## aqueous-phase scission of the Si-O linkage by HF in the Si(CH3)(OH)2-OSi(OH)3 cluster representing a low-κ SiCOH dielectric, 3 further explicit waters, etchant at 1 mol/L, associative path
ωB97M-V/SMD//B3LYP-D4 results
remark: this method missed its lab check; the change with temperature is unreliable
Δ‡G at 80 °C (greatest increase from the reactants or any preceding local minimum): 87.3 kJ/mol
log10 of the Eyring rate constant per bond (s⁻¹) at 80 °C and 1 M etchant: 0.0

## hydroxylated α-Al2O3(0001), with 15.3 bridging OH per nm², reaction O-AlEt2* + H2O → O-AlEt(OH)* + C2H6 (co-reactant's ligand exchange; following O-H* + AlEt3 → O-AlEt2* + C2H6; the grafted Al is bonded to one O and one OH of the surface), 1.37 nm² cell
ωB97M-V//r2SCAN+rVV10 results
remark: not checked against measurements
precursor-state adsorption energy before reaction (negative = bound): -0.65 eV
ΔE_rxn from the separated reactants to the separated products: -1.74 eV
ΔE_rxn from the separated reactants to the adsorbed products, prior to desorption: -2.05 eV
product desorption energy: 0.31 eV

## α-silicon nitride, zirconium incorporated on the silicon sublattice (Zr_Si), on the 6c site with 4 N neighbours at a mean 1.74 Å
DD-RSH-CAM results
remark: less sure for a partly filled d or f shell; the carriers may be the host's own; a charge may not be stable
ε(-1/-3) − E_v: 6.30 eV
E_c − ε(-1/-3): 0.95 eV
ε(-3/-4) − E_v: 6.51 eV
E_c − ε(-3/-4): 0.75 eV

## thermal ALD of IrAl on Al/Ir-terminated IrAl(110) from Ir(C2H4)2Cp, then AlI3, then H2, doses: 10 Pa for 2 s then 100 Pa for 10 s then 100 Pa for 10 s, with 5 s purges
a mean-field microkinetic model on rev-vdW-DF2 (worse than guessing on published processes) results
remark: this model missed its lab check; the model has no sink for the precursor's carbon, so any that stays limits growth; the precursor may go on decomposing, so the real window may end far lower; the film may be impure; by-products leave only because the model's crowding weakens their binding
lower bound of the atomic layer deposition temperature window, scanned over 50–400 °C: 150 °C

## gas-phase release of a singly charged chlorine cation from SiF2ClBr⁺ to form SiF2Br
ωB97M-V//ωB97X-D3(BJ) results
remark: not checked against measurements
0 K dissociation energy: 6.64 eV

## intermetallic CaPtIn2 [Cmcm, #63], r2SCAN structure, axes a < c < b
LAK results
areal ballistic conductance for transport normal to the (111) plane: 0.493 ×10¹⁵ S/m²

## gaseous SnMe3(OAc), name: (acetato)trimethyltin
ωB97M-V//ωB97X-D3(BJ) results
O(2p) character of the hole left by vertical ionisation: 64 %
C(2p) character of the hole left by vertical ionisation: 26 %
RMS radius of the orbital vacated by vertical ionization: 2.1 Å

## the gas-phase ligand exchange SiHCl3 + AlI3 → SiHCl2I + AlClI2
PW6B95-D3(BJ)//ωB97X-D3(BJ) results
remark: not checked against measurements
activation enthalpy ΔH‡ at 298 K for the singlet pathway from isolated reactants: 45.1 kJ/mol

## IGZO [P2/m, #10], interstitial fluorine (F_i), with its cations ordered, in its lowest form at each charge
HSE06 results
remark: not checked against measurements
formation energy change ΔE_form at the VBM for defect charge -1 and a -1.5% hydrostatic change in cell volume: 100 meV
formation energy change ΔE_form at the VBM for defect charge -1 and a +1.5% hydrostatic change in cell volume: -105 meV
change in defect formation energy at -2% biaxial strain in the (001) plane for charge state -1, with the Fermi level at the VBM: 376 meV
change in defect formation energy at +2% biaxial strain in the (001) plane for charge state -1, with the Fermi level at the VBM: -411 meV
strain-induced shift in formation energy for charge state q = -1 with E_F at the valence band maximum, uniaxial stress along [100], ε = -1%: 46 meV
strain-induced shift in formation energy for charge state q = -1 with E_F at the valence band maximum, uniaxial stress along [100], ε = +1%: -44 meV

## gaseous NF, name: nitrogen monofluoride
ωB97M-V//ωB97X-D3(BJ) results
energy of the optimised cation relative to the vertically ionised molecule: -0.51 eV

## pseudomorphic Os/Ir(110), 2 monolayers
r2SCAN+rVV10 results
electron work function: 4.74 eV
shortest interfacial bond length to substrate Ir: 2.77 Å
Bader charge q per atom, first atomic layer: 0.13 e
size of the outermost atomic layer's Hirshfeld spin moment, per atom: 0.00 μ_B
d-band center (ε_d) of the topmost layer relative to E_F: -1.72 eV

## ideal flat Y-terminated YSi(010) surface in the CrB-type phase, free of adsorbates, cut with its top layer 0.68 Å above the next (Si) layer, primitive surface cell
r2SCAN + Boltzmann transport results
remark: this method missed its lab check on pure metals
degree of diffuse electron scattering, 1 - p (0 when purely specular): 0.067
surface-scattering contribution to the resistivity–thickness product per surface, thick-film limit, averaged over current directions: 3.68 μΩ cm nm
resistivity increase due to surface scattering times film thickness, per surface, for thick films carrying current along [001]: 1.46 μΩ cm nm
resistivity increase due to surface scattering times film thickness, per surface, for thick films carrying current along [100]: 5.92 μΩ cm nm
diffuse scattering fraction 1 - p before relaxation (0 for specular scattering): 0.064
resistivity size-effect coefficient per surface, Δρ × t, thick-film limit, diffuse limit (p = 0): 54.70 μΩ cm nm